[DFT-PBEsol] Mg6CoSn2 (space group P-62m), Cu substituting for Mg (13-fold site), 1 in 18: D(E) averaged from about 0.4 eV below to about 0.4 eV above EF = 0.481 states/eV per atom